First-principles data

- Cu2ZnSnS4 in Pmn21, In substituting for Zn, 1 in 4: DFT-HSE06 (remark: doubtful: it includes the strain energy of another functional's geometry) substitution energy E_sub 1.67 eV
- AgPd4Sn in C2/m: DFT-r2SCAN shortest interatomic distance d_min 2.780 Å
- AgAu3Sr2 in Cm, (010) facet, 4.7 Å film: DFT-HSE06 electronic DOS in a window of about ±0.2 eV centered on the Fermi energy 0.235 states/eV per atom
- Fe4Mo in I4/m, (100) facet, 9.6 Å film: DFT-PBEsol electronic DOS in a window of about ±0.2 eV centered on the Fermi energy 0.982 states/eV per atom, spin polarisation near the Fermi level -13.26 %, maximum local spin moment 2.679 μ_B
- AuBPd3Y in P6/mmm, Lu atom occupying an Y lattice site (18-fold site), 1 in 6: r2SCAN+SOC (remark: doubtful: it includes the strain energy of another functional's geometry) substitution energy E_sub 0.18 eV
- Mg2PtSr in Cmcm, (001) facet, 8.1 Å film: r2SCAN+SOC computed band gap 0.00 eV
- Sc7AlN8 in Pmmm, neutral N vacancy (site 4 of 4), 32-atom cell, from the pure elements: MACE-MPA-0 (machine-learned potential) formation energy 3.14 eV
- Mn2PbSc2Si in Imma: DFT-PBEsol energy of mixing ΔE_mix (reference states: ScMnPb and ScMnSi, both in space group P4/nmm) 64.35 meV atom⁻¹, Poisson's ratio (Voigt–Reuss–Hill average) 0.299, aggregate compressional wave velocity V_P 4.967 km s⁻¹, polycrystalline transverse sound velocity 2.659 km s⁻¹, elastic-constant Debye temperature T_D 339.7 K
- HfSeTe in Cm, neutral missing Hf atom (next to 4 Se and 2 Te), 27-atom cell: optB88-vdW electronic DOS in a window of about ±0.4 eV centered on the Fermi energy 0.412 states/eV per atom
- CdHgSSe in P3m1, (11-20) facet, 6.3 Å film: DFT-r2SCAN ionization potential (IP) 6.02 eV
- In2Ir in Fm-3m, (110) facet, 4.5 Å film: DFT-HSE06 (remark: doubtful: it includes the strain energy of another functional's geometry) surface formation energy 1.09 J m-2
- Co2Ge3Sn in Aem2: PET-OMat-S (machine-learned potential) ΔE_f -0.09 eV atom⁻¹